Computed values

At the DD-RSH-CAM level, hydrogen replacing phosphorus (HP) in ordered Ga₀.₇₅Al₀.₂₅P (P-43m) (an ordered alloy) shows a dNN(H–Al) at q = +2 of 1.68 Å, a hydrogen displacement from the lattice site in the +2 charge state of 0.54 Å, a dNN(H–Ga) at q = 0 of 1.81 Å, a hydrogen displacement from the lattice site in the 0 charge state of 1.22 Å, a dNN(H–Ga) at q = -1 of 1.64 Å and a hydrogen displacement from the lattice site in the -1 charge state of 1.17 Å.